- GaAlB2N4 in R3m, +1% biaxial strain in the (0001) plane: PET-MAD-S 1.6 (machine-learned potential) average volume per atom 9 Å³ per atom
- HgSnSr in P6₃mc, uniaxial [0001] strain of +2%: HSE06 average volume per atom 29 Å³ per atom
- LiTiPtTl in F-43m: PBEsol average volume per atom 16 Å³ per atom
- Au₂BaSe₂SnTe₂ in C2: PBEsol (remark: doubtful: it relaxed to a cell whose proportions differ from the given one's by over 8%) average volume per atom 30 Å³ per atom
- HfSbSc in P4/nmm: PBEsol average volume per atom 22 Å³ per atom
- AcGaF6 in R-3m, at 4 GPa: PBEsol average volume per atom 12 Å³ per atom
- BiIn₄Ni₄Sb₃ in P4̄3m: PET-OMat-S (machine-learned potential) average volume per atom 21 Å³ per atom
- Ga₃InP₂Sb₂ in Pm, uniaxial [100] strain of -1.5%: SevenNet-l3i5 (machine-learned potential) average volume per atom 26 Å³ per atom